At the HSE06 level, the complex formed by Sn at a substitutional site and an interstitial C atom in diamond cubic Si (charge +1, spin 1/2, about Cs symmetry, nucleus: C with 3 Si at 1.78 to 1.83 Å, part of the defect and with the most spin) (remark: sensitive to the k-mesh) shows a site spin magnetisation (Voronoi-cell integration) of 0.555 electrons, a local s-channel spin population (PAW-sphere projection) of 0.017 electrons and a p-orbital spin population in the atom's PAW sphere of 0.280 electrons.

According to r²SCAN+rVV10//rev-vdW-DF2, the reaction SiI3CH2CHCH2* → CH2CHCH2* + SiI3* on Si-terminated PtSi(011) (axes b < a < c) (remark: the same calculation in rev-vdW-DF2 missed its lab check; a much lower path may exist; only an estimate, as no saddle converged) has an activation energy from the adsorbed reactant of 1.63 eV and a TS energy vs. gas-phase reactant of -0.76 eV.

At the HSE06 level, a Ga vacancy near the interface of Al2O3 on GaN(0001) (6.1 Å into the GaN from interface 1, the Ga face, (0001), of GaN against Al2O3, at a site bonded to 4 N) (remark: one site in one model) shows a net spin moment of the cell at charge -2 of 1 μB, a d_min(N–N) across the vacancy, q = -2 of 3.46 Å and a largest atomic Hirshfeld spin population, on N, charge state -2 of 0.74 μB.

At the PBEsol level, randomly placed interstitial N atoms in Rh (Fm-3m) (2.9 per 100 lattice sites) shows a typical N–N nearest-neighbor distance of 4.56 Å, a typical nearest-neighbor distance from N to Rh of 1.98 Å and a typical Rh–Rh nearest-neighbor distance of 2.63 Å.

According to scalar-relativistic LDA, an isolated pair of neutral Br and Ru atoms (lowest electronic state found, relative to the separate atoms) (remark: not checked against measurements) has an E_int at R = 1.3 Å of 40.73 eV, an E_int at R = 1.4 Å of 24.22 eV, an E_int at R = 1.5 Å of 13.71 eV, an E_int at R = 1.6 Å of 6.894 eV, an E_int at R = 1.8 Å of -0.579 eV and an E_int at R = 2 Å of -3.390 eV.

At the optB88-vdW//r²SCAN+rVV10 level, the reaction O-H* + HfCl4 → O-HfCl3* + HCl at a full inhibitor layer of bis(dimethylamino)dimethylsilane (bound by SiMe2(NMe2)2 + H* → SiC4H12N* + C2H7N; 2.1 per nm²) on amorphous SiO2 surface bearing 4.1 OH groups per nm² (supercell area of 1.45 nm²) (remark: not checked against measurements; one patch of a glass that a learned potential made; the slab has a lower form; the top may be a constrained point on the way into the layer) shows a ΔE‡ relative to the separated reactants of -0.53 eV and a ΔE_TS = E_TS(with inhibitor) − E_TS(without inhibitor), best site on each surface of 0.16 eV.

At the r2SCAN level, the complex formed by F on the O site and a missing O atom in monoclinic HfO2 (P2_1/c) (O sites with 4 Hf ligands, mean bond length 2.20 Å, and 3 Hf ligands, mean bond length 2.08 Å, net spin moment 1 μB when the charge is +2 and 0 μB when it is +1, metastable geometry at charge +2) (remark: the pair isn't bound at some charges; this method missed its lab check) shows a (2+/+) charge transition level above the VBM of 2.68 eV and a (2+/+) charge transition level below the CBM of 1.90 eV.

At the binary-encounter-Bethe (BEB) theory on Hartree-Fock orbitals with an ωB97M-V threshold level, gaseous NMe3 (name: trimethylamine) (remark: not checked against measurements) shows a total ionization cross section at an incident electron energy of 10 eV of 0.256 Å², a total ionization cross section at an incident electron energy of 12 eV of 0.581 Å², a total ionization cross section at an incident electron energy of 15 eV of 1.25 Å², a total ionization cross section at an incident electron energy of 20 eV of 3.46 Å², a total ionization cross section at an incident electron energy of 30 eV of 6.98 Å² and a total ionization cross section at an incident electron energy of 50 eV of 10.1 Å².